Simulation summary

DFT-HSE06 run on Ba2ZnO2F2 (I4/mmm) finished: calculated band gap E_g = 3.0 eV
DFT-HSE06 run on BrHIPa (R3m) finished: calculated band gap E_g = 0.3 eV
DFT-HSE06 run on AgScSe3Sn (Pnma) finished: calculated band gap E_g = 1.3 eV
DFT-r2SCAN run on B6Ba2H4O13 (P2_1) finished: calculated band gap E_g = 6.1 eV